With DFT (r2SCAN), we obtain for ordered MnSe₀.₂₅S₀.₇₅ (#187) a formation energy per atom of -1.04 eV per atom.
Calculations on LiTaPd₂ (#12) (ISPIN = 1) with DFT (r2SCAN) yield a bulk elastic modulus of 117 GPa.
Calculations on H₂Cl₂O₅ (#1) with PBE+D3 yield a density of 1.89 g/cm^3.
Calculations on RbCu₂I₃ (#63) with hybrid DFT (HSE06) yield a theoretical E_gap of 3.50 eV.